Computed values

α-OSn [#129], substitutional boron on the oxygen site (B(O)) / DD-RSH-CAM (remark: this charge state isn't settled) / distance from the B atom to its nearest neighbour, O (charge +3) 1.26 Å / displacement of the B atom from the lattice site (charge +3) 0.73 Å / distance from the B atom to its nearest neighbour, O (charge +2) 1.30 Å / displacement of the B atom from the lattice site (charge +2) 0.66 Å / distance from the B atom to its nearest neighbour, Sn (charge -1) 2.22 Å / displacement of the B atom from the lattice site (charge -1) 0.08 Å
the reaction CH2CHC* → CHCHC* + H* on Mo/N-terminated β-Mo2N(001) / rev-vdW-DF2 (remark: this method missed its lab check; the program warned about an electronic state) / activation barrier from the adsorbed reactant 1.54 eV